First-principles data

We ran r2SCAN+rVV10 on Mn3Te2Cl4 [P21/c] and found that its atomic volume is 25 Å^3/atom.